Simulation summary

r2SCAN+rVV10 predicts that InGaHf₃N₃SeBr (space group No. 147) has a theoretical density of 8.57 g cm⁻³, an energy above the lowest-energy combination of other phases of 42 meV atom⁻¹, a cohesive energy (E_coh) of 5.95 eV/atom and a Fermi-level density of states of 0.11 per eV per atom. r2SCAN+U predicts that delafossite CuScO₂ (space group No. 166) has a theoretical density of 4.57 g cm⁻³ and an energy above the lowest-energy combination of other phases of 3 meV atom⁻¹.